Formula & System & Theory & Nearest-neighbour Mo–Zn distance, charge state -2 [Å] & Δr(Mo) from the lattice site, q = -2 [Å] \\
\hline
zinc-blende ZnTe & molybdenum-for-zinc substitution & DD-RSH-CAM & 2.64 & 2.64 \\